Ge$_{24}$Te$_{26}$S$_{50}$ glass (at.%); r²SCAN+rVV10 (remark: a learned potential made the glass); mass density ρ$_{m}$ 3.58 g/cm3
Al$_{2}$O$_{3}$–MgO–ZrO$_{2}$ glass (49.3 mol% Al$_{2}$O$_{3}$, 32.8 mol% MgO, 17.9 mol% ZrO$_{2}$); r²SCAN+rVV10 (remark: a learned potential made the glass); mass density ρ$_{m}$ 3.44 g/cm3
As$_{43}$Se$_{17}$S$_{40}$ glass (at.%); r²SCAN+rVV10 (remark: a learned potential made the glass); high-frequency dielectric constant 7.15; relative permittivity ε$_{r}$ (static) 10.9
C$_{64}$B$_{18}$Si$_{18}$ glass (ρ = 2.051 g/cm³); r²SCAN+rVV10 (remark: a learned potential made the glass); harmonic specific heat at 500 K 1.21 kJ/(kg K); harmonic specific heat at 600 K 1.32 kJ/(kg K)